* α-As2Se3, W_i defect: r2SCAN+rVV10 (remark: the spin is unsure; a lower state may be missing) W local moment for q = +1 (PAW sphere) 0.43 μB
* B-Ta2O5 (space group C2/c, no. 15), W_Ta defect: r²SCAN (remark: the spin is unsure) W local moment for q = -1 (PAW sphere) 1.28 μB, W local moment for q = -2 (PAW sphere) 1.89 μB, W local moment for q = -3 (PAW sphere) 1.29 μB
* h-BN (space group P63/mmc), interstitial W: r2SCAN+rVV10 (remark: the spin is unsure; a lower state may be missing) W local moment for q = +1 (PAW sphere) 0.91 μB
* rhombohedral YOF, W_i defect: r²SCAN (remark: the spin is unsure; a lower state may be missing; this charge state isn't settled) W local moment for q = +4 (PAW sphere) 1.43 μB, W local moment for q = +3 (PAW sphere) 0.75 μB, W local moment for q = +1 (PAW sphere) 0.81 μB